DFT results

optB88-vdW//rev-vdW-DF2 run on the reaction Co(CH2CHCH2)(CO)3* → Co(CH2CHCH2)(CO)2* + CO* on Si-terminated CoSi2(111) (remark: the same calculation in rev-vdW-DF2 missed its lab check; an adsorbed state has a lower form, perhaps behind a barrier) finished: activation energy from the adsorbed reactant = 0.43 eV